Calculated properties

C18H8N4O2 (space group C2/m), at 4 GPa by r2SCAN+D3(BJ) → computed band gap 1.40 eV
Ag2Zn2AlGaS6 (space group P1) by PBEsol → computed band gap 0.95 eV
PbCd2SSe2 (space group Imm2) by vdW-DF2 → computed band gap 0.90 eV
orthorhombic Cu2ZnSiTe4 (space group Fmm2) by PBE0 → computed band gap 1.70 eV [measured: Cu2ZnSiTe4 (tetragonal, I-42m): band gap = 1.47 eV]
In2BiAs (space group P-4m2), on the lattice of In2BiSb by rSCAN → computed band gap 0.00 eV
Ca2ZnO3 (space group P-3m1) by r²SCAN → computed band gap 3.76 eV
Au8Ag (space group I4/mmm), -1% uniaxial strain along [110] by HSE06 → computed band gap 0.00 eV
tetragonal LaY3Ag4O4 (space group I4mm), -1% biaxial strain parallel to (100) by PBEsol → computed band gap 0.00 eV